Calculated properties

Calculations on ordered Al0.75Ga0.25P (space group #215) with DFT (PBE) (remark: doubtful: it includes the strain energy of another functional's geometry) yield a formation energy referenced to the F-43m phases of GaP and AlP of 1.986 meV atom⁻¹. With PET-OMat-S (machine-learned potential), we obtain for AlGaP2 (space group P-4m2) a formation energy referenced to the F-43m phases of GaP and AlP of 1.282 meV atom⁻¹.